Calculated properties

Calculations on the band of the Si-H stretch of SiH bonded to three Si (4 modes per cell) at the reacting site before the step Si-H* + MoO2Cl2 → Si-MoO2Cl* + HCl on Si(111) slab with a single H atom adsorbed on every top-layer atom (slab model with a cell area of 1.2 nm²) with rev-vdW-DF2 yield a harmonic band position averaged over modes with intensities as weights of 2073 cm-1.